Formula & Space group & System & Theory & Remark & Result \\
\hline
H-precovered (19.2 nm⁻²), Al-terminated θ-CuAl$_2$(001) with adsorbed CuCl & - & A = 1.46 nm² & RPBE//rev-vdW-DF2 & the same calculation in rev-vdW-DF2 missed its lab check on clean surfaces & adsorbate binding energy (negative = attractive) -2.79 eV \\
uncovered, distorted (100) face of TaN in its cubic phase & - & surface Ta atom (bonded to 5 N, and to Sn of the adsorbate; 0.6 Å below the adsorbate-free surface's top heavy atom) beside reacted SnCl4 (split into Cl2Sn (on Ta) and 2 × Cl (on Ta)), areal coverage of 0.65 per square nanometer & RPBE ΔSCF on r2SCAN+rVV10 geometries & its lab check passed, but had no case like this; the thin slab distorts; the surface is metastable, as it has a lower form; the slab is probably too thin, so it may be 0.4 eV off; its calibration, in a metal, may not carry over; other products may be lower & BE(Ta 4f7/2) relative to the Fermi edge with single-line experimental calibration 23.33 eV \\
surface reaction IrF$_6$* → IrF$_5$* + F* over IrSi(011), Si-terminated, axes b < a < c, with a preadsorbed Cl density of 7.6 per nm² & - & A = 1.57 nm² & rev-vdW-DF2 & this method missed its lab check on clean surfaces' barriers; the barrier may be too high, as the path starts above the reactants' lowest state; the layer rearranges into a higher form than its reference, and a lower one may exist; the saddle is mainly another motion than the bond's breaking & barrier height from the adsorbed reactant to the transition state 0.31 eV \\
Hf monomer on W(100) & - & - & transition-state theory on PBEsol with r2SCAN+rVV10's prefactor & the same calculation in r2SCAN+rVV10 missed its lab check on barriers & hopping rate per path in the second easiest direction at 25 °C 1.8e-20 s⁻¹; hopping rate per path in the second easiest direction at 100 °C 5.5e-14 s⁻¹; hopping rate per path in the second easiest direction at 250 °C 1.3e-06 s⁻¹; hopping rate per path in the second easiest direction at 400 °C 0.017 s⁻¹ \\
m-zirconium(IV) oxide & - & substitutional aluminum on the zirconium site complexed with substitutional yttrium on the zirconium site, charge -1, spin 1/2, about C1 symmetry, nucleus: Zr with 7 O at 2.05 to 2.28 Å, 6.76 Å from the atom with the most spin & HSE06 & this charge is never the stable one; the isotropic part is numerically unsure by about 3 MHz; the isotropic part lacks core polarization & ⁹¹Zr isotropic hyperfine coupling constant -1.16 MHz \\
amorphous InGaO_x (In/Ga = 2/1) & - & O atom (bonded to 2 In and 1 Ga; 3.35 Å from the defect) at an O vacancy holding one H (charge +1; as H on metal; the missing O was bonded to 4 In; nearest metals In at 2.2 Å, In at 2.2 Å, In at 2.4 Å, In at 2.6 Å and In at 3.6 Å) & HSE06 on r2SCAN geometries & such values missed their lab check; a learned potential made the glass & ¹⁷O quadrupole coupling constant (C_Q) 5.92 MHz \\
amorphous 2:3:1 indium-gallium-zinc oxide & - & Zn atom (neighbours O at 1.88, 1.97, 2.05, 2.08 and 2.50 Å; nearest metal In at 2.91 Å), quenched structure 4, no defects & r2SCAN & not checked against measurements; a learned potential made the glass & initial-state ΔBE(Zn 1s) vs. the Zn mean in the defect-free film 0.18 eV \\
α-quartz germanium(IV) oxide & P3$_1$21, trigonal & substitutional yttrium on the germanium site, spin magnetic moments of 2 and 1 μB in charge states +1 and 0, respectively & HISS & it has rearranged away from the named sites; the same atoms are lower as another defect; the spin is unsure & ΔQ in the one-dimensional configuration coordinate diagram (+1/0) 11.34 amu^½ Å; ΔR$_{max}$ between charge states +1 and 0 0.83 Å \\
BiSbTe$_3$ & P2/m, monoclinic & tungsten interstitial, chemically ordered alloy & r2SCAN+rVV10 with HSE06 band edges & an unsure finite-size correction; a lower state may be missing; this method missed its lab check on levels & ZPL position for electron capture by a center of charge +1 0.32 eV \\
SiF$_4$ on the Si$_{0.5}$Ge$_{0.5}$(100) surface bearing OH on Si and H on Ge of every dimer in the alternate-side configuration & - & 0.82 intact molecules per nm² & r2SCAN+rVV10 & one random arrangement of the alloy & adsorption-induced deformation energy of the surface 0.02 eV; adsorbate deformation energy 0.11 eV; interaction energy of the deformed adsorbate and surface -0.59 eV; non-local dispersion part of the adsorption energy -0.22 eV; change in zero-point energy upon adsorption 0.02 eV; highest harmonic vibrational frequency of the adsorbate 1027 cm-1 \\
ZrO$_2$($\bar{1}$11) (monoclinic, fluorinated surface, 18.0 F/nm²) & - & reaction Zr* + 4 F* + 2 SiH4(g) → Zr vacancy + ZrH2F2(g) + 2 SiH3F(g) at a top Zr atom (originally bonded to 6 F; already out on the surface, 6.4 Å from its lattice site), on a reconstructed surface, cell area 1.33 nm² & ωB97M-V//r2SCAN+rVV10 & r2SCAN+rVV10 missed its lab check on which materials etch; the surface has many rebuilt forms, and lower ones may exist; the surface is metastable, as it has a lower form & energy change of the overall reaction per etched atom 4.69 eV \\
the reaction IrCl(CO)3* → IrCl(CO)2* + CO* on Ir(111) precovered with 21.3 B per nm² & - & 1.03 nm² cell & harmonic transition-state theory on r2SCAN+rVV10//rev-vdW-DF2 & the same calculation in rev-vdW-DF2 missed its lab check on clean surfaces' barriers; the surface itself rearranges; an adsorbed state may be short-lived; the barrier may be too high, as the path starts above the reactants' lowest state; the search may have missed a lower arrangement of the layer; may be too fast, as any rise to the separated fragments isn't counted & log10 of the forward rate constant in s⁻¹ at 200 °C 4.3; log10 of the forward rate constant in s⁻¹ at 300 °C 6.4; log10 of the forward rate constant in s⁻¹ at 400 °C 7.8 \\
Mg monomer on Ag(100) & - & - & PBEsol & the same calculation in r2SCAN+rVV10 missed its lab check on metal adatoms & ΔE$_{ads}$ from the free atom (negative = exothermic) -1.734 eV \\
α-cristobalite SiO$_2$(101) surface with 4.9 single silanol groups/nm² & - & reaction O-Sn(tBu)(NMe2)2* + H2O → O-Sn(tBu)(NMe2)(OH)* + HNMe2 (co-reactant's ligand exchange; following O-H* + Sn(tBu)(NMe2)3 → O-Sn(tBu)(NMe2)2* + HNMe2; the grafted Sn is bonded to one O of the surface), simulation cell of area 1.63 nm² & transition-state theory on r2SCAN+rVV10 & this method missed its lab check on barriers; the products lie above the transition state & log10 k for the surface reaction of the adsorbed reactant (k in s⁻¹, 100 °C) 9.2; log10 k for the surface reaction of the adsorbed reactant (k in s⁻¹, 200 °C) 9.8; log10 k for the surface reaction of the adsorbed reactant (k in s⁻¹, 300 °C) 10.1; log10 k for the surface reaction of the adsorbed reactant (k in s⁻¹, 400 °C) 10.3 \\
low-density amorphous InGaZnO$_4$ (4.75 g/cm³) & - & O atom (neighbours Ga at 1.81 Å (which has 4 O), Zn at 1.84 Å (3 O), Zn at 1.91 Å (4 O)), defect-free, melt-quenched sample 7, broadened by 1 eV, energy scale aligned to the experimental peak of ZnO & r2SCAN with a full core hole & such values missed their lab check; a learned potential made the glass & O K-edge absorption onset at a cross section of 0.25 Mb 532.60 eV; center of gravity of the O K-edge absorption from 528 to 548 eV 538.65 eV; O K-edge NEXAFS peak position (1st of 2) 535.4 eV; position of the 2nd of 2 oxygen K-edge absorption peaks 542.9 eV \\
otherwise H-passivated (110) surface of Si & - & band of the umbrella of GeH3 bonded to Ge (2 modes per cell) at the reacting site after the step Ge2H6(g) → GeH3* + GeH3* (at two bonded surface atoms (bare Ge and bare Ge)), simulation cell of 1.3 nm² & r2SCAN+rVV10 & the product may have lower forms & lowest harmonic frequency in the band 766 cm-1; ν̃_harm of the band's highest-wavenumber component 788 cm-1; harmonic infrared absorption frequency for surface-normal polarisation 788 cm-1; harmonic IR band position for light polarized parallel to the surface 766 cm-1 \\
amorphous 1:2:1 indium-gallium-zinc oxide & - & O atom (bonded to 1 In and 2 Ga; 2.53 Å from the defect) at an O vacancy holding one H (charge -1; as H on metal; the missing O was bonded to 1 In and 2 Ga; nearest metals Ga at 1.9 Å, Ga at 1.9 Å, Zn at 3.0 Å, Ga at 3.1 Å and Ga at 3.2 Å) & HSE06 on r2SCAN geometries & such values missed their lab check; a learned potential made the glass; it may ionize in a larger cell; metals trap two of the electrons, and in HSE06 such forms are almost never as stable as charge +1; includes a lasting rearrangement of the glass & ¹⁷O quadrupole coupling constant (C_Q) 5.29 MHz \\
the reaction Mo(NH3)P* → Mo(NH3)* + P* on Mo/N-terminated β-Mo2N(001) & - & - & r2SCAN+rVV10//rev-vdW-DF2 & the same calculation in rev-vdW-DF2 missed its lab check; an earlier saddle may be higher; no saddle was found on the path & E$_a$ along the proposed path (from the adsorbed reactant) 0.50 eV \\
Ge (germanium) & - & phosphorus substitutional complexed with a monovacancy, at the measured lattice, charge 0, spin 1/2, about Cs symmetry, nucleus: P with 3 Ge at 2.38 Å, part of the defect, 3.75 Å from the atom with the most spin & PBEsol on HSE06 geometries & probably depends on the cell's size; sensitive to the k-mesh; rough, as it's sensitive to the k-mesh; the isotropic part lacks core polarization; in a test radical the isotropic part was over 25% off the all-electron value & ³¹P Fermi contact hyperfine constant 1.44 MHz; ³¹P anisotropic hyperfine coupling constant b (A∥ = a + 2b) -0.09 MHz \\
H-passivated diamond(111) & - & neutral Al atom on C's site, surface supercell of 0.88 nm² & RPBE//r2SCAN+rVV10 & r2SCAN+rVV10 missed its lab check & E$_{seg}$(8→1) (negative = favourable) -3.24 eV; segregation energy E(L2) − E(L8) -1.46 eV; segregation energy to the third atomic layer, referenced to the eighth layer (negative if favorable) -0.98 eV; segregation energy from the eighth atomic layer to the fourth atomic layer (negative if favourable) -0.10 eV; surface segregation energy from layer 8 with the site's H removed to ½ H$_2$ in the gas phase (negative if favorable) -1.34 eV \\
a bilayer of WSSe (Se-W-S from the bottom) on WSSe (S-W-Se from the bottom) in AbA BcB stacking & - & at -2% biaxial strain, sites lettered from the bottom, anions in capitals & HSE06-D3(BJ) on r2SCAN+rVV10 geometries & not checked against measurements & ΔV (top vacuum − bottom vacuum) -26.8 mV \\
dissociative step Si$_2$H$_6$* → 2 SiH$_3$* on the Si-terminated NbSi$_2$(10$\bar{1}$2) slab precovered to 9.1 Cl nm⁻² & - & A = 1.53 nm² & rev-vdW-DF2 & this method missed its lab check on clean surfaces' barriers; the layer has a lower arrangement that the search missed; the surface itself rearranges; counts from the reactant's rearranged layer; the top may be too high, as its layer is in a higher form than the reactant's; the search may have missed a lower arrangement of the layer; may include a further rebuilding of the surface; getting through the layer probably has a higher barrier; only an estimate, as no saddle converged & transition-state level on the energy profile, with the gas-phase reactant as zero 1.06 eV \\
bare RuO$_2$(110) surface & - & ordered monolayer of the thiol C8H18S (R-SH → RS* + H*, R = octyl, H* on a surface anion), surface density 2.55 molecules per nm², 1 in each cell & r2SCAN+rVV10 on rev-vdW-DF2 geometries & not checked against measurements; r2SCAN+rVV10's magnetism here may be an artefact & bare-substrate work function 5.61 eV \\
TeO$_2$ glass & - & reaction Te-O + NH3 → Te-NH2 + H-O of one molecule with one Te-O bond, one 1.99 Å bond taken as typical, in a 126° Te–O–Te linkage with 4 O on the attacked Te and 2 Te on the leaving-group O, on reaching the transition state & r2SCAN+rVV10 & a learned potential made the glass; a higher saddle may lie on the way & imaginary normal-mode frequency with the remainder of the glass matrix immobilized 272 cm-1; Te···O separation of the attacked centre and the leaving atom 3.33 Å; distance from the molecule-derived N to the attacked Te site 2.02 Å; internuclear distance r from the transferred H to the N of the attacking molecule 1.32 Å; distance d(O–H) between the leaving and transferred atoms 1.16 Å \\
C (carbon) & Fd$\bar{3}$m, cubic & boron substitutional complexed with a magnesium substitutional, charge 0, Cs but nearly C3v symmetry, atom: the defect's B, with 3 C and 1 Mg as neighbours & r2SCAN & - & maximum eigenvalue of the atom's 3×3 on-site Hessian block (all other atoms frozen) 43.5 eV/Å²; second-largest eigenvalue of the single-atom Hessian (all other atoms frozen) 41.6 eV/Å²; smallest eigenvalue of the on-site force-constant matrix with all other atoms held fixed 33.7 eV/Å² \\
amorphous In-Ga oxide (In:Ga = 1:1) & - & O atom (bonded to 3 In and 1 Ga; to 2 In and 1 Ga without the defect; 2.97 Å from the defect) at an O vacancy holding two H (charge 0; as two H on metals; the missing O was bonded to 3 In and 1 Ga; nearest metals In at 1.9 Å, In at 2.1 Å, Ga at 2.4 Å, In at 2.5 Å and In at 3.9 Å) & r2SCAN & not checked against measurements; a learned potential made the glass; with the core hole its sign may differ & initial-state ΔBE(O 1s) vs. the O mean in the defect-free film 0.28 eV; change in the atom's initial-state O 1s binding energy on introducing the defect 0.31 eV \\
Si_1 on monolayer MoSe$_2$ & - & - & r2SCAN+rVV10 & functionals disagree on its spin & nearest-neighbor Se distance at the lowest-energy site 2.32 Å; height above the topmost atom of the clean surface at the most stable adsorption site 2.30 Å; atoms-in-molecules (AIM) charge at the lowest-energy site 0.37 e; Hirshfeld spin moment (absolute value) of the adsorbed atom at its global-minimum adsorption site 1.26 μ_B \\
interstitial O near the interface of amorphous HfO2 on amorphous InGa3Zn2O8 & - & 2.5 Å into the amorphous HfO2 from interface 1, bonded to 2 Hf + 1 O at charge +2, bonded to 3 Hf + 1 Zn at charge -2 & HISS & one site in one model; the defect moves or rebonds away from this site; its depth differs with its charge; the same calculation in HSE06 missed its lab check & (+2/0) charge transition level above the VBM of amorphous InGa$_3$Zn$_2$O$_8$ 1.74 eV \\
amorphous InZnO_x (In/Zn = 1/1) & - & Zn atom (bonded to 4 O at 1.90 to 2.06 Å) (the 3rd highest in coupling of 3 such), quenched structure 6, no defects & r2SCAN with semicore states & such values missed their lab check; a learned potential made the glass & ⁶⁷Zn NQCC (C_Q) 24.2 MHz \\
Si$_4$O$_5$N$_2$ on (001)-oriented Si & - & added N atom (bonded to 1 H at 1.02 Å and 2 Si at 1.69 to 1.74 Å; 0.2 Å into the amorphous Si4O5N2 from the interface) at an O vacancy with added NH (charge 0; 0.2 Å into the amorphous Si4O5N2 from the interface) in a stack & PBEsol ΔSCF on HSE06 geometries & atoms' shifts narrowly missed their lab check; one small model of the interface & ΔBE(N 1s) vs. the interior mean of defect-free amorphous Si$_4$O$_5$N$_2$ -0.63 eV; initial-state N 1s CLS vs. the mean line of the defect-free a-Si$_4$O$_5$N$_2$ interior -0.11 eV; final-state shift ΔE$_{FS}$(N 1s) vs. the mean line inside a-Si$_4$O$_5$N$_2$ without the defect -0.52 eV \\
gas-phase dissociative electron attachment e⁻ + SeMe(tBu) → Se(tBu) + CH3⁻ & - & - & B2GP-PLYP-D3(BJ)//ωB97X-D3(BJ) & not checked against measurements & 0 K thermochemical threshold energy 2.63 eV \\
bare Pd(111) & - & O atom (bonded to 3 Pd of the surface) of reacted O3 (split into O2 (on Pd) and O (on Pd)), coverage 0.95 per nm² & PBEsol ΔSCF on r2SCAN+rVV10 geometries & other products may be lower & BE(O 1s) relative to the Fermi edge with single-line experimental calibration 529.80 eV \\